DFT results

1. Zr6MnS2 (P31m), neutral Mn-on-S antisite, 27-atom cell: HSE06 hybrid DFT DOS within ~0.4 eV of E_F 0.559 states/eV per atom, spin polarisation in the vicinity of the Fermi level -4.21 %, maximum site-projected spin moment 4.125 Bohr magnetons
2. Au7Ag2In2 (C2/m), (110) surface, 18.6 Å film: HISS work function φ 4.44 eV
3. CaMgLa4Se2S4 (Pm, no. 6): r2SCAN meta-GGA density ρ 5.032 g/cc, average nearest-neighbor distance 2.834 Å, a-axis lattice constant 7.165 Å, lattice constant b 4.082 Å, c-axis lattice parameter 10.22 Å, lattice parameter β (conventional cell) 90.13 deg
4. La2Pd6P, (0001) film, about 11 Å thick (on the ordered crystal's own axes): HSE06 hybrid DFT (remark: doubtful: this k-mesh is coarse for a metal) work function φ 4.17 eV
5. Cu2HfSe3 (C2/m, no. 12), (110) face, 3.7 Å film: MACE-MPA-0 (machine-learned potential) surface energy per unit area 0.34 J m-2
6. geikielite (MgTiO3) (R-3), Fe substituting for Mg, 1 in 8: r2SCAN+rVV10 (remark: doubtful: the run may have ended in a false, metastable or unconverged electronic or spin state) ΔE_sub 3.81 eV
7. VCoPtPd (I-4m2, no. 119), (100) face, 9.3 Å film: optB86b-vdW magnetization M 0.21 μ_B/atom
8. InMnVF6 (P312, no. 149), (11-20) face, 8.2 Å film: HSE06 hybrid DFT electron affinity (EA) 3.33 eV
9. La5P4As, (001)-oriented film, about 11 Å thick ({110} on the underlying cubic axes), with Ce for the outermost La: vdW-DF-cx+U DOS within ~0.2 eV of E_F 2.001 states/eV per atom, spin polarisation in the vicinity of the Fermi level 81.15 %, maximum site-projected spin moment 0.770 Bohr magnetons
10. Al2SSe2 (Imm2): DFT-LDA m_e* 0.22 m_0
11. RuNi6Zn (P4/mmm, no. 123), neutral Ru monovacancy, 32-atom cell, from the pure elements: WC (remark: doubtful: it includes the strain energy of another functional's geometry) defect formation energy 1.39 eV
12. SrMgAgSn2 (I-4m2, no. 119): PET-OMAD-S (machine-learned potential) atomic volume 25.7 Å³ per atom
13. palmierite-type barium orthovanadate, Al dopant on a vanadium site, 1 in 4: DFT (PBEsol) (remark: doubtful: two programs disagree under PBEsol) ΔE_sub 5.08 eV
14. Rh2CoSn (I4/mmm, no. 139): PBEsol+DMFT calculated VBM–CBM gap 0.00 eV
15. Pd7Cu (Fm-3m, no. 225), Fe dopant on a Cu site, 1 in 4: r2SCAN meta-GGA (remark: doubtful) DOS within ~0.4 eV of E_F 1.058 states/eV per atom, net spin magnetization integrated over the cell 14.52 Bohr magnetons
16. La6InSn2 (P-62m, no. 189): DFT-LDA DOS within ~0.2 eV of E_F 1.433 states/eV per atom